## CHCCH adsorbed on Cu(111)
rev-vdW-DF2 results
minimum adsorbate–surface C–Cu distance: 1.99 Å
C–H bond distance in the adsorbate: 1.09 Å
C–C bond distance in the adsorbate: 1.34 Å